Gold replacing vanadium (12-fold site) in V5Se4 (I4/m) (site fraction 1/15) was studied in r²SCAN+SOC (remark: doubtful: it includes the strain energy of another functional's geometry), where its substitutional energy equals 2.53 eV. A neutral vacancy on the hafnium sublattice in ScHf2Pt9 (P4/mmm) (24 atoms per supercell, pure elements as reference) was studied in r²SCAN, where its ΔE_f equals 5.55 eV. IrPdGe2 (Pmn2_1) was studied in r²SCAN, where its formation energy from the elements equals -0.41 eV/atom. Hg5Zn3Te8 (P1) was studied in HSE06, where its theoretical max. energy gap near E_F equals 0.585 eV and its theoretical E_gap (HOMO-LUMO) equals 0.585 eV. Ca3Cu2O5 (Immm) was studied in r²SCAN+D4, where its volume equals 12.0 Å³/atom. Within LDA+SOC, Sr2FeRuO6 (Fm-3m) is found to have a N(E) within ~0.4 eV of E_F of 0.599 states/eV per atom, a maximum local spin moment of 3.277 Bohr magnetons and a largest orbital moment magnitude on any atom of 0.047 Bohr magnetons. Arsenic replacing phosphorus (next to 4 N) in P4N6O (Pnnm) (site fraction 1/16) was studied in r²SCAN, where its lattice parameter a equals 6.143 Å, its unit-cell parameter b equals 6.883 Å, its c lattice constant equals 6.874 Å, its average bond length at the dopant site (4 nearest neighbors) equals 1.754 Å and its relative variation of the volume per atom equals 1.331 %. the (100) NiZn13 surface (C2/m) (thickness t = 10.4 Å) was studied in HISS (remark: doubtful: it includes the strain energy of another functional's geometry), where its surface formation energy equals 0.96 J/m². Bismuth replacing selenium in Y2CdSe4 (I4_1/amd) (site fraction 1/16) was studied in rVV10 (remark: doubtful), where its net spin magnetisation per cell equals 0.007 Bohr magnetons and its maximum local spin moment equals 0.004 Bohr magnetons. the (110) CaZn surface (Pm-3m) (thickness t = 5.1 Å) was studied in HSE06, where its electron work function equals 3.06 eV. the (10-11) Mn2Bi3 surface (R-3c) (thickness t = 8.5 Å) was studied in HSE06, where its N(E) within ~0.2 eV of E_F equals 0.303 states/eV per atom, its spin polarisation in the vicinity of the Fermi level equals 20.46 % and its maximum local spin moment equals 4.533 Bohr magnetons. Within PET-OMat-S (machine-learned potential), a neutral vacancy on the gold sublattice in La2Pt3AuAl4 (P-4m2) (40 atoms per supercell, pure elements as reference) is found to have a ΔE_f of 1.24 eV. the (11-20) Ti2GaC surface (R3m) (thickness t = 7.6 Å) was studied in optB88-vdW, where its electron work function equals 3.12 eV. Cd2HgTe3 (Cmc21) was studied in PET-OMAD-S (machine-learned potential), where its volume equals 34.4 Å³/atom. A 2D form of HfSeTe (Pm) (2-layer slab) was studied in r²SCAN+rVV10+SOC, where its N(E) within ~0.2 eV of E_F equals 0.100 states/eV per atom. Within DD-RSH-CAM, mercury replacing sodium (site 3 of 3) in Na3InCl6 (R3) (site fraction 1/9) is found to have a theoretical max. energy gap near E_F of 2.658 eV, a theoretical E_gap (HOMO-LUMO) of 2.606 eV, a net spin magnetisation per cell of 1 Bohr magnetons and a maximum local spin moment of 0.509 Bohr magnetons. Within HSE06, a (110) surface slab of cadmium(II) oxide (thickness ≈ 11 Å) (remark: doubtful: this k-mesh is coarse for a metal) is found to have an E_vac − E_VBM of 5.40 eV. TaW2MoP4 (P-6m2) was studied in SevenNet-l3i5 (machine-learned potential) (remark: without LO-TO splitting), where its ω_max(Γ) equals 413 cm-1. Within HSE06+D3, Ti2PdS6 (P-1) is found to have a theoretical E_gap of 1.10 eV. A (100) film of SrAuBi2 (about 7 Å thick (on the ordered crystal's own axes), with Ba for the outermost Sr) was studied in r²SCAN, where its electron work function equals 3.11 eV. Sn2Ge6S4TeSe3 (Cm) was studied in HSE06, where its theoretical E_gap equals 0.24 eV. Sr2Rh3AgSb4 (P-4m2) was studied in mBEEF, where its N(E) within ~0.4 eV of E_F equals 0.534 states/eV per atom. Within HSE06+BSE, Cd2Ta2O7 (C2/m) is found to have a binding energy of the first direct exciton of 0.650 eV, a first bright exciton energy E_X of 4.208 eV, a reflectance at 589 nm of 12.53 % and a n at 589 nm of 2.096. F substituting for O (next to 1 Ge and 2 Ti) in TiGeO4 (Pmmm) (1 in 24) was studied in HSE06, where its lattice parameter a equals 2.896 Å, its unit-cell parameter b equals 6.374 Å, its c lattice constant equals 6.443 Å, its average bond length at the dopant site (3 nearest neighbors) equals 2.099 Å and its relative variation of the volume per atom equals 0.953 %.